crystal & space group & case & method & result \\
\hline
Mg$_2$ScCu$_9$ & C2/m, No. 12 & neutral Cu vacancy (site 3 of 3), 36-atom cell & rMS-RPBEl & density of states within about 0.4 eV of the Fermi energy 0.453 states/eV per atom \\
Hf$_2$TiTe$_9$ & P$\bar{1}$, No. 2 & - & r²SCAN+D3(BJ) & density of states within about 0.4 eV of the Fermi energy 0.297 states/eV per atom; mixing enthalpy with respect to P21/m HfTe$_3$ and P21/m TiTe$_3$ 4.990 meV atom⁻¹ \\
Co$_8$Ni & I4/mmm, No. 139 & - & BEEF-vdW & density of states within about 0.4 eV of the Fermi energy 1.134 states/eV per atom; spin polarisation of the electronic states near the Fermi level -73.88 %; maximum local spin moment 1.674 Bohr magnetons \\
YNiSi & I41md & - & GGA-PBEsol & density of states within about 0.4 eV of the Fermi energy 0.722 states/eV per atom \\